At the r2SCAN meta-GGA level, a (100)-oriented Li<sub>3</sub>TaO<sub>4</sub> surface [#13] (terminated by a half layer of Li over 2 O, from the bulk band edges) shows an EA of 0.8 eV.
At the r2SCAN+rVV10 level, a (110)-oriented Cu<sub>2</sub>Al<sub>2</sub>Te<sub>3</sub>S surface [#5] (terminated by S over Al, from the bulk band edges) shows an EA of 3.7 eV.
At the r2SCAN+U level, a (11-20)-oriented CrF<sub>3</sub> surface [#167] (terminated by 2 F over F, from the bulk band edges) shows an EA of 5.4 eV.
At the HSE06 hybrid DFT level, the (111) surface of FeSi-type RuSi [P213] (ending in Si over 3 Ru, from the bulk band edges) shows an EA of 4.4 eV.
According to r2SCAN meta-GGA, a (100)-oriented ν-SmBO<sub>3</sub> surface (terminated by 2 O over Sm, from the bulk band edges) (remark: 4f levels left out) has an EA of 0.2 eV.
According to r2SCAN+rVV10, a (001)-oriented RbLiBr<sub>2</sub> surface [#63] (terminated by a half layer of RbLiBr over Br, from the bulk band edges) has an EA of 0.9 eV.
According to HSE06 hybrid DFT, a (101)-oriented In<sub>2</sub>GeSe surface [#122] (terminated by a half layer of In over Ge, from the bulk band edges) has an EA of 4.3 eV.
At the HSE06 hybrid DFT level, a (110)-oriented Sr<sub>2</sub>GaTaO<sub>6</sub> surface [#87] (terminated by Sr<sub>2</sub>O<sub>2</sub> over O, from the bulk band edges) shows an EA of -0.6 eV.
According to HSE06 hybrid DFT, a (100)-oriented Sr<sub>2</sub>GaAsSe<sub>5</sub> surface [#36] (terminated by Sr<sub>2</sub>GaAsSe<sub>5</sub> over Sr<sub>2</sub>GaAsSe<sub>5</sub>, from the bulk band edges) has an EA of 3.2 eV.
At the r2SCAN meta-GGA level, a (01-12)-oriented dolomite-type MgSn(BO<sub>3</sub>)<sub>2</sub> surface (terminated by a half layer of O over a half layer of B<sub>2</sub>O<sub>2</sub>, a half layer of O and MgSn, from the bulk band edges) shows an EA of 3.9 eV.
According to r2SCAN+rVV10, the (10-1) surface of Cs3AlAs2 [P21/c] (ending in Cs over Cs and 2 Cs, from the bulk band edges) has an EA of 0.7 eV.
At the r2SCAN+rVV10 level, a (111)-oriented SrCaAuBi surface [#216] (terminated by a half layer of Au over Ca, from the bulk band edges) shows an EA of 2.8 eV.